DFT results

At the HSE06 level, Mg4CdO5 [C2/m] shows a calculated band gap of 4.43 eV.

At the r2SCAN+rVV10 level, KIrP [Cmce] shows a calculated band gap of 0.00 eV.

At the HSE06 level, ordered In0.75Al0.25N [I-42m] shows a calculated band gap of 1.48 eV.

At the HSE06 level, AgPt2Se3 [P-3m1] shows a calculated band gap of 0.56 eV.

According to an optimally tuned hybrid, Ca3AlN3 [P2_1/c] has a calculated band gap of 3.92 eV.

At the HSE06 level, Mg2Si [Fm-3m] shows a calculated band gap of 0.56 eV. In experiments on Mg2Si (Fm-3m), the band gap is 0.77 eV (cubic).

At the HSE06 level, ZrWO4 [P2/c] shows a calculated band gap of 1.51 eV.

At the HSE06 level, Sr3ZnNb2O9 [P-3m1] shows a calculated band gap of 4.35 eV.